compound  space group  system  theory  lowest optical phonon at the zone centre (negative if imaginary) [cm⁻¹]
NbMoPd  P4/nmm  -  DFT (r2SCAN)  103.2
AgCd2GaTe4  I-42m  +1% biaxial strain in the (001) plane, other dimensions held  hybrid DFT (HSE06)  36.67